Simulation summary

cyclo[CCHCH(O)CH2CH2CH]* + * → cyclo[CCCH2CH2CH(O)CH]* + H* over W(110) | r²SCAN+rVV10//rev-vdW-DF2 (remark: not checked against measurements) | ΔEr (each adsorbed species calculated separately): -1.08 eV
reaction Mo(CH2CHCH2)(Cp)* → Mo(Cp)* + CH2CHCH2* on Mo(110) | optB88-vdW//rev-vdW-DF2 (remark: this method puts whole depositions too far uphill) | ΔEr (each adsorbed species calculated separately): -0.18 eV
reaction cod* + O* → cyclo[CCH2CH2CHCHCH2CH2CH]* + OH* on Ru(0001), cod: 1,5-cyclooctadiene | optB88-vdW//rev-vdW-DF2 (remark: not checked against measurements) | ΔEr (each adsorbed species calculated separately): 0.32 eV
otherwise clean Si(001)-2x1 strained in plane by −3.0%, reaction SiH2* → SiH* + H* (decomposition of an adsorbed fragment; the group's H moves to a surface Si atom that is bonded to its site) bridging neighbouring atoms of two dimers in one row (Si and Si), periodic surface cell, 2.22 nm² | r²SCAN+rVV10 (remark: not checked against measurements; a state with two lone dangling bonds may have a lower, spin-polarized form; its electronic state is in doubt) | E_rxn: 0.08 eV
methylated a-SiO2 slab modeling SiOCH, bearing 2.8 Si-CH3 groups and 1.4 OH groups per nm², reaction [C2H3O2]* + Ru(EtCp)(NC4H4) → EtCp* + [C2H3O2]Ru(NC4H4) (Ru(EtCp)(NC4H4) = (ethylcyclopentadienyl)(pyrrolyl)ruthenium) at a full inhibitor layer of acetic acid (bound by AcOH + OH* → C2H3O2* + H2O; 0.7 per nm²), simulation cell cross-section 1.45 nm² | HSE06-D3(BJ)//r²SCAN+rVV10 (remark: not checked against measurements; one patch of a glass that a learned potential made; the slab may have a lower form) | reaction energy to the fully separated products, referenced to the separated reactants: 2.83 eV
the reaction Rh(acac)(CO)2* → Rh(CH3C(O)CHC(CH2)O)(CO)2* + H* on Rh(211), acac: acetylacetonate | optB88-vdW//rev-vdW-DF2 (remark: this method puts whole depositions too far uphill) | ΔEr (each adsorbed species calculated separately): -0.18 eV
the reaction CH3CH2CH2CH2* → CH3CH2CH2CH* + H* on Ir(111) | optB88-vdW//rev-vdW-DF2 (remark: not checked against measurements) | ΔEr (each adsorbed species calculated separately): -0.08 eV
surface reaction cyclo[C(CHC)CHCHCHCH](a) → CHCHCHCHCCHC(a) on the Ni(111) facet | r²SCAN+rVV10//rev-vdW-DF2 (remark: not checked against measurements) | ΔEr (each adsorbed species calculated separately): 0.55 eV
OH-terminated amorphous Al2O3 (7.2 OH nm⁻²), reaction C2H3O2* + H* → AcOH at a full inhibitor layer of acetic acid (bound by AcOH + OH* → C2H3O2* + H2O; 5.4 per nm²), simulation cell cross-section 1.11 nm² | rev-vdW-DF2//r²SCAN+rVV10 (remark: r2SCAN+rVV10 missed its lab check on layers' densities and losses; one patch of a glass that a learned potential made; other bonds change too; the slab has a lower form) | reaction energy with products at infinite separation: 1.57 eV | desorption energy of the gaseous by-product: 0.34 eV
the reaction Cu(Me-amd)* → Cu(CH3NC(CH3)NCH2)* + H* on Cu(111), Me-amd: N,N'-dimethylacetamidinate | optB88-vdW//rev-vdW-DF2 (remark: this method puts whole depositions too far uphill) | ΔEr (each adsorbed species calculated separately): 0.71 eV
the reaction SiBr2CH3* → SiBrCH3* + Br* on Si-terminated NbSi2(10-12) | rev-vdW-DF2 (remark: not checked against measurements) | ΔEr (each adsorbed species calculated separately): -0.42 eV
CH2NCH* dissociation to CH2NC* + H* on Si-terminated IrSi(011) (cell axes ordered b < a < c) | r²SCAN+rVV10//rev-vdW-DF2 (remark: not checked against measurements) | ΔEr (each adsorbed species calculated separately): -0.09 eV